At the optPBE-vdW level, the (110) face of V8Ir (I4/mmm, tetragonal) (18.8-Å-thick slab) (remark: doubtful: it includes the strain energy of another functional's geometry) shows a surface energy of 2.87 J/m².
At the PET-OMat-S (machine-learned potential) level, Mo6NiRh (Pm-3, cubic) shows a shear modulus (Hill average) of 78.80 GPa, a Young's modulus (Hill average) of 213.1 GPa, a highest zone-centre vibration of the computed cell of 271.0 cm⁻¹, an energy of mixing from Mo3Rh and Mo3Ni in the Pm-3n structure of -1.772 meV/atom, a Poisson's ratio (Hill average) of 0.352 and a longitudinal speed of sound in a polycrystal of 5.803 km/s.
According to DFT (PBEsol), the (100) face of Ag2SnTe3 (Cmc2_1, orthorhombic) (13.5-Å-thick slab) has an ionization energy of 4.71 eV.
At the DFT-LDA level, a (110) film of MgAgBi (about 12 Å thick, with Hg for the outermost Ag) shows a density of states within about 0.2 eV of the Fermi level of 0.440 states/eV per atom.
At the DFT (PBEsol) level, the neutral point defect V_Br (site 2 of 3) in NaGaBr4 (sodium tetrabromogallate) (Pnma, orthorhombic) (24 atoms/cell) shows a net spin moment of the cell of 1 μB and a largest spin moment on one atom of 0.262 μB.
At the PET-OMat-S (machine-learned potential) level, TiTa6W5 (Immm, orthorhombic) shows a shear modulus (Hill average) of 60.52 GPa, a Young's modulus (Hill average) of 166.2 GPa, a Poisson's ratio (Hill average) of 0.373, a longitudinal speed of sound in a polycrystal of 4.249 km/s, a transverse speed of sound in a polycrystal of 1.912 km/s and an elastic Debye temperature of 248.9 K.
According to WC, a (100) slab of WRh2Cu (approximately 8 Å in thickness, {110}-oriented with respect to the parent tetragonal axes) has a work function of 4.93 eV.
According to HSE06 hybrid DFT, the point defect As_Sn (5-fold site) in Ba3Au8Sn3 (P-1, triclinic) (1/6 substitution) has a substitution energy of 0.13 eV.